{"compound": "Cs1 F6 Tc1", "space_group": "R-3m", "system": "-3% equibiaxial strain in (0001)", "method": "DFT (PBEsol)", "atomic volume [Å³ per atom]": 18}
{"compound": "zinc blende mercuric selenide", "space_group": "F-43m", "system": "strained +2.4% in shear between [110] and [001]", "method": "MS0", "calculated band gap [eV]": 0.0, "experiment": "unstrained HgSe (F-43m): band gap 0.0 eV (zero-gap material)"}
{"compound": "dicobalt boride", "space_group": "I4/mcm", "method": "r2SCAN meta-GGA", "remark": "doubtful: two programs disagree under PBEsol", "magnetization M [Bohr magnetons per atom]": 0.9, "experiment": "saturation moment per atom 0.507 μB (Al2Cu type, bulk magnetic measurements)"}
{"compound": "LiCaCl3", "space_group": "Cmc21", "system": "+1.12% shear strain between [001] and [010]", "method": "r2SCAN+D3(BJ)", "strain energy E_s [meV per atom]": 0.179, "shear stress component [GPa]": 0.180}
{"compound": "Al8 Cu1", "space_group": "I4/mmm", "method": "DFT (PBEsol)", "remark": "without LO-TO splitting", "highest optical phonon frequency at Γ [cm^-1]": 318}
{"compound": "Hf3 Rh4 Si4 Ti1", "space_group": "Cc", "method": "PET-OMAD-S (machine-learned potential)", "ΔH_f [eV atom⁻¹]": -1.1}
{"compound": "Al1 Ir7", "space_group": "I4/mmm", "method": "SevenNet-l3i5 (machine-learned potential)", "polycrystalline shear modulus in the Voigt-Reuss-Hill approximation [GPa]": 109.8, "Young's modulus (Voigt–Reuss–Hill average) [GPa]": 297.5, "elastic modulus C11 [GPa]": 437.1, "elastic modulus C12 [GPa]": 310.7, "elastic modulus C13 [GPa]": 287.7, "elastic modulus C33 [GPa]": 436.8}
{"compound": "LaFeSi3", "space_group": "I4mm", "system": "-4.5% uniaxial strain along [110]", "method": "PBEsol+DMFT", "maximum PM-phase persistent d-shell moment [μ_B]": 0.153, "maximum instantaneous local moment of a d shell [μ_B]": 1.643, "quasiparticle mass enhancement 1/Z": 1.196}
{"compound": "SrAl2As2", "space_group": "R-3m", "method": "DFT-LDA", "atomic volume [Å³ per atom]": 24}
{"compound": "Al1 Hf5 Zn4", "space_group": "P4/mmm", "method": "r2SCAN+SOC", "ΔH_f [eV atom⁻¹]": -0.2}
{"compound": "B1 Ga1 Na2 O4", "space_group": "I-4", "method": "DFT-LDA", "CBM effective mass [m_0]": 0.44}
{"compound": "Hf2 Nb1 O8 Ti1", "space_group": "Cm", "method": "SevenNet-l3i5 (machine-learned potential)", "polycrystalline shear modulus in the Voigt-Reuss-Hill approximation [GPa]": 41.30, "Young's modulus (Voigt–Reuss–Hill average) [GPa]": 114.8, "Poisson's ratio (Hill)": 0.390, "polycrystalline longitudinal sound velocity [km/s]": 5.973, "transverse acoustic velocity v_T in polycrystalline form [km/s]": 2.536, "Debye temperature from elastic wave velocities [K]": 358.6}
{"compound": "Cl3 Cs1 Hf1", "space_group": "P63/mmc", "method": "r2SCAN meta-GGA", "ΔH_f [eV atom⁻¹]": -1.8}
{"compound": "CuMn2NbO6", "space_group": "R3", "method": "CHGNet 0.3.0 (machine-learned potential)", "frequency of the lowest Γ-point optical mode (negative values denote imaginary frequencies) [cm^-1]": -311.0}
{"compound": "A15 vanadium-gallium", "space_group": "Pm-3n", "system": "ferromagnetic (111) planes stacked antiferromagnetically", "method": "r2SCAN meta-GGA", "remark": "doubtful", "maximum site-projected spin moment [μ_B]": 1.079}
{"compound": "Mn3 Ni7", "space_group": "C2/m", "method": "MEAM (force field)", "remark": "not the ground state", "frequency of the lowest Γ-point optical mode (negative values denote imaginary frequencies) [cm^-1]": 124.0}
{"compound": "Ag1 Al4 Cu1 Ni1 Pt1", "space_group": "Pmm2", "method": "DFT (PBEsol)", "mean density of states in a window of roughly ±0.2 eV centred on E_F [states/eV per atom]": 0.272}
{"compound": "niobium pentaiodide", "space_group": "P-1", "system": "at p = 4 GPa", "method": "r2SCAN+D3(BJ)", "maximum distance from Nb to its first-shell neighbors [Å]": 2.883, "(V − V_0)/V_0 [%]": -15.74}
{"compound": "Co1 Cu1 Ti2", "space_group": "I4/mmm", "method": "EAM (force field)", "polycrystalline shear modulus in the Voigt-Reuss-Hill approximation [GPa]": 39.49, "Young's modulus (Voigt–Reuss–Hill average) [GPa]": 106.8, "elastic modulus C11 [GPa]": 156.2, "elastic modulus C12 [GPa]": 83.10, "elastic modulus C13 [GPa]": 116.7, "elastic modulus C33 [GPa]": 144.3}
{"compound": "MgSiAsP", "space_group": "C2", "system": "C2 order", "method": "SCAN", "atomic volume [Å³ per atom]": 22}
{"compound": "Bi2 Cu1 Fe1 O6", "space_group": "R3", "method": "LDA+U", "remark": "not the ground state; doubtful", "magnetization M [Bohr magnetons per atom]": 0.3}
{"compound": "Co1 Ir1 Mg1 Sn1", "space_group": "F-43m", "method": "MACE-MPA-0 (machine-learned potential)", "polycrystalline shear modulus in the Voigt-Reuss-Hill approximation [GPa]": 55.19, "Young's modulus (Voigt–Reuss–Hill average) [GPa]": 146.6, "elastic modulus C11 [GPa]": 179.3, "elastic modulus C12 [GPa]": 123.7, "elastic modulus C44 [GPa]": 87.08, "Poisson's ratio (Hill)": 0.328}
{"compound": "Sb2 W1", "space_group": "I4/mcm", "method": "r2SCAN meta-GGA", "atomic volume [Å³ per atom]": 21}
{"compound": "Cd3Ni4Si", "space_group": "P4/mmm", "system": "at 9 GPa", "method": "PET-OMat-S (machine-learned potential)", "atomic volume [Å³ per atom]": 13}
{"compound": "C5H4N2O3Se2", "space_group": "P-1", "method": "DFT-LDA", "remark": "doubtful: it includes the strain energy of another functional's geometry", "ΔH_f [eV atom⁻¹]": -0.4}
{"compound": "InSc7N8", "space_group": "R-3m", "method": "DFT (PBEsol)", "atomic volume [Å³ per atom]": 11}
{"compound": "Cd1 Pb2 Sn1 Te4", "space_group": "Cccm", "system": "uniaxial [100] strain of -1.6%", "method": "mBEEF", "mean density of states in a window of roughly ±0.4 eV centred on E_F [states/eV per atom]": 0.091}
{"compound": "Cu3 In2", "space_group": "C2/m", "method": "PET-OMAD-S (machine-learned potential)", "remark": "without LO-TO splitting", "highest optical phonon frequency at Γ [cm^-1]": 235}
{"compound": "F6 Fe1 Rb1", "space_group": "R-3", "system": "cell parameters taken from KFeF6", "method": "HSE06 hybrid DFT", "calculated band gap [eV]": 3.8}
{"compound": "Al5 Co1", "space_group": "P-3m1", "method": "r2SCAN+SOC", "magnetization M [Bohr magnetons per atom]": 0.1}
{"compound": "Hg3 Te7 Zn4", "space_group": "R3m", "system": "-4.5% equibiaxial strain in (0001)", "method": "MACE-MPA-0 (machine-learned potential)", "atomic volume [Å³ per atom]": 31}
{"compound": "cubic BaFeO3", "space_group": "Pm-3m", "system": "-2.4% uniaxial strain along [111]", "method": "PBEsol+DMFT", "maximum PM-phase persistent d-shell moment [μ_B]": 3.792, "maximum instantaneous local moment of a d shell [μ_B]": 3.950}